First-principles data

Ga3NPAs (P3m1), Si incorporated on the P sublattice (Si_P), 1 in 4 / GGA-PBE / unit-cell edge length a: 3.732 angstrom / c lattice constant: 9.318 angstrom / average nearest-neighbor distance at the 4-coordinate dopant site: 2.360 angstrom / per-atom volume change ΔV/V_0: 0.354 %
InMg5 (P-62m), neutral In-on-Mg antisite defect (In_Mg) (next to 2 In and 10 Mg), 36-atom cell / GGA-PBEsol / DOS within ~0.4 eV of E_F: 0.390 states/eV per atom
ZrPCl (P3m1), 2D sheet, 2 layers / HSE06@PBE (remark: doubtful) / ionization potential: 5.47 eV
SbNbO4 (Pna21), neutral Nb interstitial, 48-atom cell / r2SCAN meta-GGA (remark: doubtful) / largest atomic spin magnetic moment: 0.280 μ_B
InLiO (P4/mmm), (110) surface, 10.4 Å film / r2SCAN+rVV10 / DOS within ~0.2 eV of E_F: 0.113 states/eV per atom
In2YNa3S6 (C2/m) / PET-OMAD-S (machine-learned potential) / polycrystalline transverse sound velocity: 2.760 km/s / Debye temperature from elastic constants: 329.3 K
MoSeTe (Pm), sheet, 1 layer / PBE+D3(BJ) / DOS within ~0.2 eV of E_F: 0.283 states/eV per atom
SnZnAsP (Cc) / r2SCAN meta-GGA / average distance from Zn to its 4 nearest neighbors: 2.423 angstrom
WHfO5 (Pm) / DFT-LDA (remark: doubtful: the average over energy may be far from the value at the Fermi level itself, and can even change the other way) / DOS within ~0.4 eV of E_F: 0.022 states/eV per atom
A-type Y2O3 (P-3m1), (11-20) surface, 7.3 Å film / HSE06@PBE / CBM depth below vacuum: 1.34 eV; vs lab value: Y2O3 (Ia-3): electron affinity = 1.84 eV
BiSbSe2Te (R-3m), 2D sheet, 3 layers / PBEsol+D3 / CBM depth below vacuum: 4.90 eV
fluorite-type cobalt disilicide(111) surface (Fm-3m), 18.4 Å film / WC / DOS within ~0.2 eV of E_F: 0.477 states/eV per atom